{"compound": "gaseous Ti(CH3O)2Br2", "method": "ωB97X-D3(BJ)", "dipole moment [D]": 4.59}
{"compound": "gaseous MoO(HCOO)(OH)Cl2", "method": "ωB97X-D3(BJ)", "dipole moment [D]": 1.87}
{"compound": "gaseous WO2(CH3S)Cl", "method": "ωB97X-D3(BJ)", "dipole moment [D]": 3.62}
{"compound": "gaseous PH2(NiPr2)", "system": "name: (diisopropylamino)phosphine", "method": "ωB97M-V without VV10//ωB97X-D3(BJ)", "dipole moment [D]": 1.50}
{"compound": "gaseous Zr(OMe)4(OMe2)", "system": "name: (dimethyl ether)tetramethoxozirconium", "method": "ωB97M-V without VV10//ωB97X-D3(BJ)", "dipole moment [D]": 1.72}
{"compound": "gaseous Re(CH3O)F5", "method": "ωB97X-D3(BJ)", "dipole moment [D]": 4.99}
{"compound": "gaseous Mo(OH)(SH)Cl4", "method": "ωB97X-D3(BJ)", "dipole moment [D]": 0.45}
{"compound": "gaseous Mo(SiH3)CpCl2", "method": "ωB97X-D3(BJ)", "dipole moment [D]": 5.84}
{"compound": "gaseous WH2Cl4", "method": "ωB97X-D3(BJ)", "dipole moment [D]": 0.08}
{"compound": "gaseous Pt(SiCl3)(MeCp)(CH3)2", "method": "ωB97X-D3(BJ)", "dipole moment [D]": 5.09}
{"compound": "gaseous GaC6H16NO, the monomer of Ga2(C2H6NO)2(Et)4 (C2H6NO has SMILES NCC[O-])", "system": "corresponding to a hypothetical crystal of space group P21/c with a primitive cell of 2 formula units, packed as in the Al analogue", "method": "rev-vdW-DF2", "dipole moment [D]": 4.41, "lowest harmonic wavenumber [cm-1]": 39}
{"compound": "gaseous RuH2(SiH3)2(PF3)3", "method": "ωB97X-D3(BJ)", "dipole moment [D]": 1.11}
{"compound": "gaseous Cu(acac)(py)", "system": "name: (acetylacetonato)(pyridine)copper", "method": "ωB97M-V without VV10//ωB97X-D3(BJ)", "dipole moment [D]": 5.21}
{"compound": "gaseous PtCpF3", "method": "ωB97X-D3(BJ)", "dipole moment [D]": 10.56}
{"compound": "gaseous Zr(C15H28N3)2(NMe2)2 (C15H28N3 has SMILES CN(C)C(=NC1CCCCC1)[N-]C1CCCCC1)", "system": "derived from the crystal (space group P21/c, 4 formula units per primitive cell)", "method": "rev-vdW-DF2", "dipole moment [D]": 3.71, "mean Zr-N bond length [Å]": 2.241}
{"compound": "gaseous Al(CH3CH2O)(CH3)Cl", "method": "ωB97X-D3(BJ)", "dipole moment [D]": 1.03}
{"compound": "gaseous Ru(NH2)(OH)F4", "method": "ωB97X-D3(BJ)", "remark": "spin-contaminated", "dipole moment [D]": 4.53}
{"compound": "gaseous IrH(CH3)Cl3", "method": "ωB97X-D3(BJ)", "remark": "a species has a lower, rearranged form", "dipole moment [D]": 2.58}
{"compound": "gaseous LaCl3(thf)", "system": "name: trichloro(tetrahydrofuran)lanthanum", "method": "ωB97M-V without VV10//ωB97X-D3(BJ)", "dipole moment [D]": 6.51}
{"compound": "gaseous Mg(C6H8B)2 (C6H8B has SMILES CB1C=C[CH-]C=C1)", "system": "from the crystal with space group P21/c, 2 formula units per primitive cell", "method": "rev-vdW-DF2", "dipole moment [D]": 0.00, "mean Mg-B bond length [Å]": 2.445, "mean Mg-C bond length [Å]": 2.414}
{"compound": "gaseous Ru(cyclo[C(CH2)CHCHCHCH])(MeCp)", "method": "ωB97X-D3(BJ)", "dipole moment [D]": 0.42}
{"compound": "gaseous Mo((CH3)3CNH)((CH3)3CN)(N(CH3)2)2(NH2NH)", "method": "ωB97X-D3(BJ)", "dipole moment [D]": 1.40}
{"compound": "gaseous PtH(CH2CHCH2)2(SiH3)", "method": "ωB97X-D3(BJ)", "dipole moment [D]": 3.28}
{"compound": "gaseous Co(hfac)2(H2O)2", "system": "derived from the crystal (space group C2/c, 2 formula units per primitive cell)", "method": "rev-vdW-DF2", "dipole moment [D]": 3.76, "mean Co-O bond length [Å]": 2.053}